Computed values

1. orthorhombic Be3MgTe4 (Pmn2_1), carriers: holes: HSE06 minimum effective mass of holes over all directions (HSE06 w/o SOC) 0.43 mₑ, non-SOC HSE06 hole mass in the direction of largest mass 1.05 mₑ, assured hole density-of-states effective mass (HSE06, without SOC) 0.76 mₑ, valence band complexity factor Nv*K* from HSE06 without spin-orbit coupling 1.3, assured hole Fermi surface complexity factor (HSE06, without SOC) 1.3, min[EVB(k) − E_(VB−1)(k)] near the VBM (HSE06, SOC neglected) 0.00 eV
2. tetragonal BeAg2SiSe4 (I-4), carriers: holes: HSE06 minimum effective mass of holes over all directions (HSE06 w/o SOC) 0.83 mₑ, non-SOC HSE06 hole mass in the direction of largest mass 0.94 mₑ, assured hole density-of-states effective mass (HSE06, without SOC) 0.78 mₑ, valence band complexity factor Nv*K* from HSE06 without spin-orbit coupling 1.8, assured hole Fermi surface complexity factor (HSE06, without SOC) 1.1, min[EVB(k) − E_(VB−1)(k)] near the VBM (HSE06, SOC neglected) 0.26 eV
3. Mg2Be6Te3Se5 (Pm), carriers: holes: HSE06 minimum effective mass of holes over all directions (HSE06 w/o SOC) 0.37 mₑ, non-SOC HSE06 hole mass in the direction of largest mass 1.45 mₑ, assured hole density-of-states effective mass (HSE06, without SOC) 0.93 mₑ, valence band complexity factor Nv*K* from HSE06 without spin-orbit coupling 1.5, assured hole Fermi surface complexity factor (HSE06, without SOC) 1.5, min[EVB(k) − E_(VB−1)(k)] near the VBM (HSE06, SOC neglected) 0.04 eV